Relaxed structures from a DFT study of interstitial B at the Si core of the basal 30° Shockley partial in SiC (P63mc)

They can include metastable forms and reference structures, such as a clean host or a free molecule. Learned potentials proposed many of the starting structures, and made any amorphous part.

The defect in the dipole's cell (BC448Si448, net moment 1 μB), relaxed in r2SCAN:
897
Lattice="19.1785 -20.1684 -0.681 18.2296 20.1684 0.7312 0 0 12.3107" pbc="T T T"
Si 11.866 0.263 0.041
C 19.052 -2.834 0.133
C 24.465 -2.811 0.136
Si 20.822 -2.2 0.094
C 15.387 -0.331 0.073
C 17.276 -17.958 0.205
Si 20.838 -17.334 0.206
C 20.896 -5.354 0.226
Si 19.103 -4.73 0.214
Si 15.481 -2.22 0.179
C 15.555 -15.435 0.29
C 20.889 -15.444 0.257
Si 19.115 -14.81 0.266
C 19.141 -12.915 0.294
C 24.502 -12.931 0.323
Si 15.586 -12.29 0.324
Si 20.926 -12.292 0.296
C 15.592 -10.406 0.322
C 20.932 -10.4 0.305
Si 17.368 -9.775 0.3
Si 22.714 -9.765 0.331
C 17.359 -7.882 0.278
C 22.705 -7.861 0.322
Si 15.58 -7.263 0.292
Si 20.917 -7.245 0.28
C 15.558 -5.378 0.261
Si 13.778 -4.758 0.304
Si 24.485 -4.71 0.277
C 13.735 -2.864 0.267
Si 10.248 -2.32 0.334
Si 26.245 -2.149 0.261
C 13.807 -12.905 0.36
C 10.259 -10.391 0.42
C 26.289 -10.413 0.407
Si 12.038 -9.776 0.371
C 12.033 -7.894 0.351
Si 10.254 -7.286 0.413
Si 26.283 -7.249 0.443
C 10.25 -5.415 0.417
C 26.277 -5.357 0.442
Si 28.076 -9.782 0.476
C 28.074 -7.875 0.512
Si 8.48 -4.786 0.495
C 8.487 -2.908 0.536
C 31.699 -5.363 0.639
Si 29.926 -4.716 0.606
Si 8.668 0.246 0.594
C 3.227 -2.846 0.678
C 30.022 -2.819 0.721
Si 5.003 -2.222 0.657
Si 31.807 -2.197 0.76
C 5.077 -0.328 0.755
Si 3.33 0.311 0.788
C 31.904 -0.299 0.871
Si 30.164 0.344 0.943
Si 35.434 0.32 0.86
C 3.428 2.201 0.883
Si 7.052 2.785 0.945
C 8.849 2.112 0.993
C 30.21 2.242 1.033
Si 33.745 2.845 0.973
C 7.091 4.682 1.005
Si 5.304 5.335 0.973
Si 28.484 2.967 1.129
C 28.492 4.824 1.149
Si 10.698 5.293 1.129
Si 32.019 5.373 1.068
C 10.692 7.206 1.137
Si 7.113 7.854 1.055
Si 26.713 5.423 1.218
C 26.71 7.299 1.217
Si 12.475 7.846 1.218
Si 28.49 7.904 1.162
C 12.471 9.744 1.236
Si 24.928 10.4 1.221
C 24.932 12.28 1.22
C 24.999 2.248 1.275
Si 23.221 2.864 1.335
C 12.497 4.68 1.261
C 17.863 4.725 1.347
C 23.182 4.752 1.299
Si 16.075 5.347 1.324
Si 21.403 5.373 1.326
C 16.053 7.243 1.287
C 21.385 7.264 1.301
Si 17.829 7.874 1.303
Si 23.155 7.897 1.273
C 17.822 9.762 1.297
C 23.152 9.777 1.26
Si 14.256 10.382 1.276
Si 19.6 10.398 1.293
C 14.266 12.282 1.302
C 19.611 12.29 1.305
Si 12.487 12.911 1.277
Si 17.837 12.912 1.32
Si 23.163 12.908 1.27
C 23.179 14.791 1.304
Si 21.417 15.43 1.346
Si 25.076 0.346 1.378
C 14.337 2.188 1.413
C 19.698 2.216 1.398
Si 12.522 2.783 1.351
Si 17.912 2.837 1.407
C 17.866 14.801 1.358
Si 16.098 15.434 1.368
C 16.158 17.33 1.44
Si 17.94 17.962 1.442
C 18.047 -0.322 1.547
C 23.339 -0.3 1.472
Si 19.794 0.321 1.495
C 18.014 19.858 1.513
Si 23.502 -2.185 1.635
Si 14.446 0.297 1.588
C 19.936 -17.96 1.732
C 16.382 -2.848 1.713
C 21.727 -2.824 1.657
Si 18.135 -2.211 1.656
C 12.658 -0.353 1.687
Si 18.171 -17.329 1.751
C 18.218 -15.44 1.801
Si 16.448 -14.806 1.828
Si 21.794 -14.817 1.805
C 21.819 -12.919 1.834
Si 18.252 -12.292 1.836
C 18.259 -10.404 1.839
Si 20.038 -9.77 1.839
C 14.693 -7.883 1.841
C 20.027 -7.875 1.819
Si 18.245 -7.256 1.809
C 18.22 -5.368 1.764
C 23.58 -5.338 1.816
Si 16.436 -4.741 1.78
Si 21.779 -4.721 1.759
Si 12.823 -2.236 1.799
C 16.472 -12.914 1.855
Si 12.925 -12.276 1.909
Si 23.606 -12.298 1.859
C 12.928 -10.399 1.902
C 23.608 -10.402 1.878
Si 14.703 -9.773 1.863
Si 25.393 -9.771 1.94
Si 12.913 -7.268 1.877
Si 23.596 -7.236 1.87
C 12.892 -5.381 1.86
Si 11.113 -4.76 1.939
C 11.064 -2.834 1.947
C 27.213 -2.729 1.908
Si 9.366 -9.774 1.968
C 9.364 -7.899 1.957
C 25.384 -7.865 1.964
Si 7.592 -7.277 2.019
C 7.601 -5.402 2.045
Si 27.195 -4.665 1.971
Si 28.971 -7.232 2.069
C 28.984 -5.325 2.103
Si 5.842 -4.751 2.108
Si 7.667 -2.26 2.119
Si 32.597 -4.727 2.204
C 5.88 -2.857 2.169
Si 2.358 -2.209 2.23
Si 29.066 -2.164 2.217
C 7.828 -0.369 2.197
C 32.662 -2.83 2.294
Si 34.454 -2.203 2.308
C 2.427 -0.314 2.305
Si 0.676 0.318 2.332
Si 6.028 0.286 2.283
Si 27.632 0.55 2.337
C 34.536 -0.307 2.391
Si 32.777 0.329 2.431
Si 4.346 2.818 2.439
C 29.274 -0.29 2.479
C 6.127 2.173 2.452
C 32.851 2.219 2.51
C 4.396 4.711 2.497
Si 9.781 2.725 2.623
Si 31.097 2.862 2.572
C 9.792 4.643 2.632
C 31.128 4.751 2.613
Si 8.002 5.306 2.569
C 8.01 7.218 2.599
C 27.615 2.372 2.689
Si 29.372 5.419 2.682
C 29.378 7.296 2.693
Si 9.795 7.844 2.668
C 9.791 9.748 2.703
Si 25.848 2.933 2.783
C 25.828 4.802 2.77
Si 13.394 5.326 2.802
Si 24.053 5.403 2.822
C 13.377 7.226 2.77
C 18.721 7.255 2.847
C 24.043 7.286 2.808
Si 15.156 7.863 2.816
Si 20.493 7.886 2.839
Si 25.819 7.906 2.763
C 15.148 9.755 2.819
C 20.489 9.771 2.828
C 25.817 9.779 2.751
Si 11.574 10.386 2.765
Si 16.93 10.392 2.836
Si 22.265 10.403 2.805
C 11.576 12.294 2.8
C 22.273 12.29 2.811
Si 20.502 12.914 2.844
C 26.031 -0.238 2.947
C 11.606 2.133 2.894
C 22.344 2.236 2.889
Si 15.235 2.822 2.94
Si 20.566 2.851 2.922
C 15.189 4.711 2.863
C 20.522 4.739 2.875
Si 18.742 5.361 2.879
C 16.94 12.288 2.854
Si 15.162 12.911 2.851
C 15.192 14.803 2.891
C 20.525 14.8 2.88
Si 18.76 15.434 2.905
C 20.676 -0.31 3.047
Si 22.42 0.341 2.986
C 17.032 2.205 2.957
C 18.81 17.328 2.968
C 15.395 -0.336 3.115
Si 17.139 0.31 3.064
C 19.021 -2.836 3.205
C 24.426 -2.786 3.222
Si 15.482 -2.224 3.241
Si 20.776 -2.199 3.16
C 17.275 -17.957 3.282
Si 20.84 -17.334 3.282
C 20.89 -15.443 3.335
Si 19.115 -14.81 3.344
C 15.559 -5.378 3.335
C 20.886 -5.359 3.302
Si 19.094 -4.731 3.29
C 13.736 -2.869 3.323
Si 26.211 -2.099 3.319
Si 11.789 0.253 3.289
C 15.555 -15.434 3.367
C 13.807 -12.904 3.438
C 19.141 -12.915 3.371
C 24.501 -12.925 3.401
Si 15.586 -12.289 3.4
Si 20.926 -12.292 3.373
C 15.593 -10.405 3.397
C 20.931 -10.401 3.383
Si 12.038 -9.775 3.447
Si 17.369 -9.774 3.377
Si 22.712 -9.768 3.408
C 12.034 -7.893 3.428
C 17.36 -7.882 3.354
C 22.7 -7.868 3.4
Si 15.581 -7.263 3.369
Si 20.913 -7.249 3.357
Si 13.78 -4.76 3.376
Si 24.472 -4.691 3.356
C 10.258 -10.388 3.499
C 26.29 -10.407 3.485
Si 10.254 -7.288 3.481
Si 26.285 -7.208 3.51
C 10.249 -5.417 3.488
C 26.28 -5.291 3.499
Si 28.073 -9.77 3.552
C 28.068 -7.855 3.589
Si 8.478 -4.792 3.584
C 8.475 -2.919 3.647
Si 10.227 -2.318 3.595
C 31.676 -5.35 3.715
Si 29.893 -4.697 3.683
C 3.229 -2.845 3.75
Si 5.005 -2.222 3.727
C 29.923 -2.801 3.779
Si 31.752 -2.189 3.829
C 5.087 -0.328 3.799
Si 3.334 0.311 3.845
Si 8.594 0.261 3.843
Si 35.434 0.321 3.937
C 31.866 -0.293 3.96
Si 30.105 0.351 4.025
C 3.431 2.201 3.958
Si 7.037 2.801 4.03
Si 33.744 2.846 4.05
C 8.813 2.137 4.089
C 30.204 2.242 4.113
C 7.083 4.693 4.085
Si 5.301 5.341 4.052
Si 32.02 5.375 4.145
Si 7.113 7.857 4.133
C 10.217 -0.509 4.157
Si 28.472 2.932 4.214
C 28.486 4.807 4.23
Si 10.7 5.294 4.204
C 10.693 7.208 4.214
Si 28.489 7.909 4.24
C 24.974 2.31 4.333
C 12.502 4.685 4.332
Si 26.713 5.425 4.295
C 26.711 7.302 4.294
Si 12.475 7.849 4.294
Si 23.153 7.901 4.35
C 12.468 9.75 4.312
C 23.151 9.779 4.337
Si 24.929 10.401 4.298
C 24.933 12.282 4.297
Si 23.163 12.909 4.345
Si 25.055 0.438 4.402
Si 12.536 2.793 4.422
Si 23.203 2.889 4.405
C 17.86 4.725 4.425
C 23.172 4.77 4.375
Si 16.073 5.347 4.402
Si 21.396 5.382 4.402
C 16.052 7.243 4.365
C 21.381 7.271 4.378
Si 17.828 7.875 4.381
C 17.821 9.764 4.375
Si 14.252 10.387 4.353
Si 19.6 10.399 4.37
C 14.258 12.289 4.379
C 19.61 12.292 4.382
Si 12.476 12.922 4.355
Si 17.835 12.913 4.398
C 17.864 14.802 4.435
C 23.18 14.791 4.377
Si 16.094 15.436 4.444
Si 21.418 15.431 4.421
C 23.319 -0.275 4.519
C 14.355 2.189 4.485
C 19.694 2.218 4.478
Si 17.907 2.836 4.486
C 16.152 17.331 4.513
Si 17.937 17.963 4.518
C 18.025 -0.321 4.628
Si 14.532 0.296 4.65
Si 19.777 0.323 4.575
C 18.013 19.858 4.592
C 21.658 -2.821 4.709
Si 18.12 -2.21 4.735
Si 23.404 -2.171 4.663
C 12.844 -0.369 4.743
C 19.938 -17.961 4.809
Si 18.172 -17.33 4.828
C 18.214 -5.366 4.843
Si 21.764 -4.718 4.831
C 16.366 -2.845 4.793
C 18.218 -15.441 4.878
Si 16.448 -14.806 4.906
Si 21.791 -14.812 4.884
C 16.471 -12.913 4.933
C 21.819 -12.914 4.912
Si 18.252 -12.291 4.914
Si 23.608 -12.295 4.937
C 18.258 -10.403 4.917
Si 14.708 -9.778 4.941
Si 20.037 -9.771 4.917
C 14.705 -7.895 4.918
C 20.025 -7.875 4.898
Si 18.242 -7.255 4.887
Si 23.591 -7.235 4.942
C 12.927 -5.42 4.938
C 23.568 -5.345 4.883
Si 16.429 -4.739 4.859
Si 12.87 -2.263 4.873
Si 12.925 -12.274 4.986
C 12.929 -10.397 4.979
C 23.611 -10.396 4.956
Si 9.368 -9.77 5.047
Si 25.396 -9.758 5.014
C 9.367 -7.891 5.036
C 25.388 -7.84 5.035
Si 12.93 -7.287 4.955
Si 11.153 -4.839 5.013
C 11.165 -3.01 5.016
C 27.146 -2.694 5.025
Si 7.591 -7.278 5.098
Si 28.963 -7.219 5.15
C 7.593 -5.406 5.125
Si 27.173 -4.63 5.066
C 28.966 -5.309 5.186
Si 5.833 -4.757 5.187
C 5.848 -2.871 5.249
Si 7.604 -2.252 5.201
Si 32.592 -4.726 5.275
C 32.649 -2.83 5.349
Si 2.364 -2.21 5.306
Si 29.002 -2.138 5.319
C 7.616 -0.359 5.298
Si 34.447 -2.202 5.374
C 2.445 -0.314 5.381
Si 0.683 0.317 5.408
Si 5.931 0.302 5.375
C 29.164 -0.255 5.537
C 34.536 -0.307 5.462
Si 32.781 0.33 5.494
C 6.103 2.187 5.532
Si 4.336 2.831 5.519
C 32.851 2.22 5.584
Si 31.098 2.865 5.642
C 4.39 4.72 5.574
Si 8.004 5.308 5.646
Si 9.8 2.738 5.69
C 9.797 4.65 5.709
C 31.128 4.753 5.688
C 8.01 7.219 5.676
Si 9.795 7.847 5.745
C 27.582 2.385 5.759
C 25.82 4.818 5.849
Si 29.372 5.423 5.751
C 13.376 7.225 5.847
C 29.378 7.299 5.768
Si 25.819 7.908 5.841
C 9.789 9.754 5.779
C 25.818 9.782 5.829
Si 11.572 10.391 5.843
C 10.244 -0.517 5.897
C 25.865 -0.148 5.931
Si 25.826 2.956 5.854
C 15.188 4.71 5.944
Si 13.392 5.323 5.882
Si 24.046 5.413 5.9
C 18.72 7.256 5.924
C 24.041 7.293 5.886
Si 15.155 7.863 5.893
Si 20.492 7.889 5.917
C 15.148 9.756 5.894
C 20.488 9.773 5.906
Si 16.929 10.392 5.913
Si 22.265 10.404 5.883
C 11.57 12.302 5.879
C 16.939 12.289 5.931
C 22.274 12.292 5.889
Si 15.16 12.913 5.927
Si 20.502 12.915 5.921
C 11.637 2.152 5.953
C 17.031 2.206 6.041
C 22.344 2.246 5.967
Si 15.232 2.821 6.021
Si 20.565 2.854 6.001
C 20.521 4.742 5.953
Si 18.74 5.363 5.956
C 15.188 14.805 5.966
C 20.527 14.801 5.957
Si 18.76 15.435 5.981
C 18.812 17.329 6.043
C 20.678 -0.308 6.124
Si 22.42 0.351 6.053
Si 27.57 0.56 6.107
C 24.237 -2.807 6.204
Si 20.763 -2.197 6.238
Si 25.905 -1.977 6.246
C 15.389 -0.331 6.229
Si 11.868 0.263 6.196
Si 17.137 0.311 6.166
C 19.014 -2.836 6.285
Si 15.483 -2.22 6.336
C 17.274 -17.958 6.359
Si 20.838 -17.333 6.361
C 15.554 -15.435 6.444
C 20.889 -15.443 6.412
Si 19.115 -14.81 6.422
C 19.141 -12.915 6.449
C 17.36 -7.881 6.434
Si 15.581 -7.262 6.448
Si 20.913 -7.247 6.434
C 15.559 -5.377 6.418
C 20.884 -5.356 6.381
Si 19.091 -4.73 6.369
Si 24.441 -4.686 6.421
C 13.736 -2.864 6.423
C 13.806 -12.904 6.516
C 24.503 -12.928 6.478
Si 15.585 -12.289 6.479
Si 20.926 -12.291 6.452
C 15.592 -10.405 6.478
C 20.931 -10.4 6.461
Si 12.038 -9.775 6.526
Si 17.369 -9.774 6.456
Si 22.712 -9.765 6.486
C 12.034 -7.893 6.506
C 22.701 -7.866 6.477
Si 13.779 -4.757 6.46
Si 10.25 -2.32 6.49
C 10.259 -10.39 6.576
C 26.289 -10.405 6.56
Si 28.071 -9.769 6.629
Si 10.254 -7.286 6.568
Si 26.283 -7.198 6.593
C 10.25 -5.415 6.573
C 26.277 -5.257 6.599
C 28.067 -7.853 6.669
Si 8.481 -4.786 6.65
C 8.488 -2.908 6.692
Si 8.668 0.246 6.749
C 31.685 -5.354 6.792
Si 29.905 -4.701 6.757
C 3.227 -2.846 6.833
C 29.953 -2.801 6.843
Si 5.003 -2.222 6.813
Si 31.772 -2.194 6.892
C 5.077 -0.328 6.911
Si 3.33 0.312 6.943
C 31.888 -0.297 7.018
Si 35.43 0.32 7.011
C 3.428 2.202 7.038
Si 30.149 0.351 7.08
C 8.849 2.113 7.148
Si 7.052 2.786 7.1
Si 33.743 2.844 7.126
Si 5.304 5.337 7.128
C 30.203 2.248 7.18
C 7.091 4.683 7.16
Si 32.018 5.374 7.223
Si 7.113 7.858 7.209
Si 28.478 2.977 7.279
C 28.49 4.832 7.304
Si 10.698 5.294 7.284
C 10.692 7.208 7.291
Si 28.489 7.905 7.319
C 24.968 2.326 7.42
C 12.497 4.681 7.415
Si 26.709 5.427 7.375
C 16.053 7.243 7.441
C 26.709 7.302 7.374
Si 12.475 7.848 7.37
Si 23.153 7.901 7.43
C 12.47 9.747 7.385
C 23.151 9.779 7.416
Si 14.254 10.386 7.429
Si 19.6 10.399 7.449
Si 24.929 10.4 7.377
C 24.932 12.281 7.376
Si 12.481 12.918 7.433
Si 23.163 12.908 7.425
Si 25.009 0.464 7.489
Si 12.522 2.783 7.506
Si 23.198 2.898 7.489
C 17.862 4.726 7.504
C 23.169 4.775 7.454
Si 16.075 5.348 7.479
Si 21.395 5.384 7.481
C 21.38 7.272 7.456
Si 17.828 7.875 7.459
C 17.822 9.764 7.452
C 14.262 12.287 7.456
C 19.61 12.292 7.46
Si 17.835 12.913 7.474
C 17.863 14.802 7.51
C 23.179 14.791 7.46
Si 16.094 15.436 7.518
Si 21.417 15.43 7.501
C 23.306 -0.279 7.612
C 14.338 2.188 7.569
C 19.7 2.219 7.559
Si 17.912 2.838 7.566
C 16.149 17.331 7.581
Si 17.935 17.963 7.591
Si 23.374 -2.181 7.737
C 18.049 -0.321 7.709
Si 14.448 0.297 7.745
Si 19.793 0.324 7.66
C 18.011 19.858 7.666
C 21.646 -2.825 7.803
Si 18.135 -2.21 7.823
C 12.66 -0.353 7.843
C 19.935 -17.96 7.887
Si 18.17 -17.33 7.905
C 18.22 -5.365 7.925
Si 16.435 -4.74 7.938
Si 21.761 -4.721 7.915
C 16.382 -2.847 7.876
C 18.217 -15.44 7.955
Si 16.448 -14.807 7.983
Si 21.794 -14.816 7.96
C 16.472 -12.914 8.01
C 21.819 -12.918 7.989
Si 18.252 -12.291 7.992
Si 23.607 -12.296 8.015
C 18.259 -10.403 7.995
C 23.61 -10.398 8.033
Si 14.703 -9.773 8.019
Si 20.038 -9.769 7.995
C 14.694 -7.882 7.997
C 20.028 -7.873 7.977
Si 12.913 -7.268 8.033
Si 18.245 -7.254 7.966
Si 23.591 -7.234 8.021
C 12.893 -5.381 8.016
C 23.568 -5.338 7.966
Si 12.825 -2.235 7.956
Si 12.925 -12.276 8.064
C 12.928 -10.399 8.057
Si 9.366 -9.775 8.124
Si 25.394 -9.764 8.089
C 9.364 -7.899 8.113
C 25.385 -7.85 8.11
Si 11.113 -4.759 8.095
C 11.065 -2.834 8.103
Si 7.592 -7.277 8.175
Si 28.99 -7.254 8.23
C 7.601 -5.402 8.2
Si 27.246 -4.744 8.204
C 29.026 -5.366 8.269
Si 5.842 -4.751 8.264
C 5.88 -2.857 8.325
Si 7.667 -2.26 8.274
Si 32.602 -4.729 8.353
C 32.665 -2.83 8.425
Si 2.356 -2.21 8.383
Si 34.456 -2.204 8.449
C 7.828 -0.369 8.353
Si 6.028 0.286 8.438
Si 29.196 -2.144 8.463
C 2.426 -0.315 8.46
C 34.534 -0.307 8.541
Si 0.674 0.318 8.486
Si 27.638 0.547 8.453
C 27.517 -2.934 8.583
Si 25.937 -1.946 8.569
C 29.289 -0.276 8.636
Si 32.776 0.328 8.58
C 6.127 2.173 8.607
Si 4.346 2.819 8.594
C 32.849 2.219 8.661
Si 31.095 2.86 8.723
C 4.396 4.712 8.651
Si 8.002 5.307 8.723
C 27.617 2.366 8.834
Si 9.78 2.725 8.777
C 9.791 4.643 8.787
C 31.126 4.749 8.767
Si 29.37 5.417 8.838
C 8.009 7.218 8.752
C 29.377 7.295 8.85
Si 9.795 7.845 8.821
Si 25.847 2.926 8.947
C 25.827 4.798 8.932
C 13.377 7.226 8.923
Si 25.819 7.905 8.921
C 9.792 9.749 8.854
C 25.817 9.778 8.907
Si 11.58 10.379 8.92
C 25.995 -0.151 9.001
C 11.606 2.133 9.049
C 15.19 4.711 9.019
C 20.524 4.739 9.032
Si 13.395 5.325 8.956
Si 18.743 5.361 9.036
Si 24.053 5.402 8.98
C 18.721 7.255 9.003
C 24.043 7.286 8.964
Si 15.156 7.862 8.97
Si 20.493 7.886 8.996
C 15.15 9.754 8.971
C 20.488 9.771 8.985
Si 16.931 10.391 8.99
Si 22.265 10.403 8.962
C 11.59 12.279 8.957
C 16.942 12.287 9.008
C 22.272 12.29 8.967
Si 15.164 12.91 9.004
Si 20.501 12.914 8.999
C 15.196 14.802 9.043
C 20.524 14.8 9.034
C 17.033 2.205 9.115
C 22.352 2.238 9.051
Si 15.236 2.822 9.096
Si 20.571 2.851 9.084
Si 18.759 15.434 9.058
C 18.806 17.328 9.119
C 20.69 -0.308 9.216
Si 17.142 0.31 9.225
Si 22.436 0.342 9.154
C 24.398 -2.786 9.263
Si 20.793 -2.196 9.343
C 15.398 -0.335 9.274
C 17.275 -17.958 9.436
Si 20.839 -17.334 9.437
C 19.034 -2.834 9.379
Si 15.484 -2.224 9.403
Si 11.788 0.253 9.445
C 15.555 -15.436 9.522
C 20.889 -15.444 9.489
Si 19.115 -14.811 9.499
C 19.142 -12.915 9.526
Si 20.926 -12.292 9.529
C 20.931 -10.4 9.538
Si 17.369 -9.774 9.533
C 17.36 -7.881 9.511
Si 15.581 -7.263 9.525
Si 20.915 -7.246 9.516
C 15.56 -5.378 9.493
C 20.889 -5.354 9.467
Si 13.78 -4.76 9.533
Si 19.097 -4.729 9.453
Si 24.49 -4.692 9.488
C 13.738 -2.869 9.481
C 13.807 -12.905 9.593
C 24.5 -12.927 9.556
Si 15.586 -12.29 9.555
C 15.593 -10.406 9.552
C 26.289 -10.411 9.637
Si 12.038 -9.776 9.602
Si 22.713 -9.766 9.565
C 12.034 -7.894 9.583
C 22.703 -7.864 9.557
Si 10.254 -7.288 9.636
C 10.248 -5.418 9.643
C 10.258 -10.39 9.654
Si 28.075 -9.782 9.707
C 28.075 -7.875 9.746
Si 26.282 -7.242 9.675
C 26.284 -5.344 9.686
Si 8.478 -4.792 9.739
Si 29.945 -4.726 9.847
C 8.474 -2.919 9.802
Si 10.227 -2.318 9.75
C 31.712 -5.373 9.874
C 3.227 -2.845 9.904
Si 5.004 -2.222 9.881
C 30.083 -2.83 9.971
B 27.517 -2.502 9.988
Si 31.835 -2.195 10.002
C 5.086 -0.328 9.954
Si 3.333 0.311 10
Si 8.593 0.261 9.998
C 31.887 -0.295 10.118
Si 35.434 0.32 10.09
C 3.431 2.201 10.113
Si 30.123 0.351 10.187
C 8.813 2.137 10.244
Si 7.037 2.801 10.185
Si 33.744 2.845 10.204
C 7.083 4.693 10.239
Si 5.3 5.34 10.207
C 10.216 -0.509 10.312
C 30.211 2.239 10.269
Si 32.02 5.373 10.3
Si 7.112 7.855 10.286
Si 28.475 2.92 10.366
C 28.487 4.797 10.386
Si 10.7 5.293 10.358
C 10.693 7.206 10.367
Si 12.477 7.843 10.449
Si 28.488 7.906 10.396
C 25.004 2.25 10.509
C 12.502 4.685 10.487
C 23.184 4.752 10.533
Si 26.714 5.415 10.455
C 16.053 7.242 10.52
C 21.385 7.265 10.534
C 26.711 7.295 10.452
Si 17.829 7.874 10.537
Si 23.155 7.897 10.507
C 12.474 9.74 10.466
C 17.822 9.762 10.53
C 23.152 9.777 10.494
Si 14.258 10.38 10.508
Si 19.6 10.398 10.527
Si 24.929 10.4 10.454
C 14.272 12.278 10.534
C 19.611 12.29 10.538
C 24.932 12.282 10.452
Si 12.494 12.904 10.511
Si 23.163 12.909 10.501
C 23.179 14.791 10.533
Si 25.128 0.345 10.591
C 14.354 2.189 10.641
C 19.699 2.216 10.637
Si 12.535 2.793 10.577
Si 17.911 2.835 10.644
Si 23.228 2.863 10.569
C 17.862 4.724 10.582
Si 16.074 5.346 10.557
Si 21.405 5.373 10.559
Si 17.837 12.912 10.553
C 17.866 14.801 10.589
Si 16.097 15.434 10.597
Si 21.416 15.43 10.576
C 23.371 -0.292 10.687
Si 19.789 0.322 10.739
C 16.153 17.33 10.662
Si 17.937 17.962 10.67
C 18.014 19.858 10.745
Si 23.542 -2.173 10.841
C 18.034 -0.32 10.789
Si 14.531 0.296 10.806
C 21.752 -2.817 10.884
Si 18.133 -2.209 10.902
C 12.843 -0.368 10.898
C 19.938 -17.961 10.964
Si 18.172 -17.331 10.984
C 18.218 -15.441 11.033
Si 21.79 -14.814 11.039
Si 18.243 -7.255 11.044
C 18.217 -5.366 11.003
C 23.589 -5.328 11.038
Si 16.431 -4.739 11.017
Si 21.787 -4.715 10.991
C 16.375 -2.844 10.955
Si 12.869 -2.263 11.029
Si 16.448 -14.807 11.061
C 16.471 -12.914 11.088
C 21.817 -12.917 11.067
Si 12.925 -12.276 11.141
Si 18.252 -12.292 11.069
Si 23.605 -12.299 11.093
C 12.929 -10.398 11.135
C 18.259 -10.404 11.072
C 23.608 -10.404 11.112
Si 14.707 -9.779 11.096
Si 20.037 -9.77 11.073
C 14.704 -7.896 11.074
C 20.027 -7.874 11.055
Si 12.93 -7.288 11.11
Si 23.6 -7.233 11.098
C 12.926 -5.421 11.093
Si 9.367 -9.771 11.202
Si 25.392 -9.775 11.17
C 9.367 -7.892 11.191
C 25.384 -7.872 11.194
Si 11.153 -4.839 11.169
C 11.164 -3.01 11.172
Si 7.591 -7.278 11.253
Si 28.991 -7.263 11.304
C 7.592 -5.406 11.28
C 29.022 -5.376 11.342
Si 5.832 -4.757 11.342
Si 27.233 -4.775 11.266
Si 32.613 -4.733 11.436
C 5.846 -2.871 11.404
C 27.397 -2.919 11.393
Si 7.603 -2.252 11.356
C 32.696 -2.836 11.528
Si 2.363 -2.21 11.462
Si 29.16 -2.16 11.513
Si 34.471 -2.204 11.54
C 7.616 -0.359 11.454
C 2.445 -0.314 11.536
Si 5.931 0.302 11.53
C 34.546 -0.308 11.62
Si 0.683 0.316 11.564
C 29.206 -0.274 11.711
Si 32.792 0.33 11.654
C 6.103 2.187 11.687
C 32.855 2.22 11.741
Si 4.335 2.83 11.674
C 4.389 4.718 11.729
Si 9.8 2.738 11.845
Si 31.102 2.863 11.801
C 31.129 4.75 11.845
Si 8.003 5.307 11.8
C 8.009 7.217 11.831
C 27.6 2.357 11.916
C 9.797 4.65 11.864
Si 29.373 5.417 11.907
C 29.379 7.294 11.923
Si 9.796 7.841 11.9
C 9.794 9.743 11.934
Si 25.844 2.92 12.02
C 25.826 4.792 12.01
Si 13.392 5.321 12.038
C 13.376 7.223 12.004
C 24.044 7.283 12.042
Si 15.156 7.86 12.05
Si 25.82 7.905 11.997
C 25.818 9.78 11.984
Si 11.581 10.375 11.998
Si 22.265 10.403 12.039
C 11.592 12.275 12.034
C 22.273 12.291 12.044
C 10.243 -0.517 12.052
C 25.977 -0.312 12.144
C 11.637 2.152 12.108
C 22.359 2.226 12.125
C 15.188 4.71 12.1
C 20.528 4.735 12.109
Si 18.745 5.359 12.112
Si 24.054 5.398 12.057
C 18.723 7.253 12.08
Si 20.495 7.883 12.072
C 15.15 9.752 12.051
C 20.489 9.769 12.062
Si 16.931 10.389 12.069
C 16.944 12.285 12.087
Si 15.167 12.907 12.084
Si 20.502 12.914 12.077
C 15.203 14.798 12.124
C 20.527 14.801 12.113
Si 18.76 15.434 12.137
Si 22.458 0.33 12.219
C 17.029 2.206 12.195
Si 15.231 2.821 12.176
Si 20.576 2.846 12.158
C 18.81 17.329 12.199
C 20.704 -0.312 12.283
Si 17.136 0.311 12.32
Si 27.611 0.535 12.286
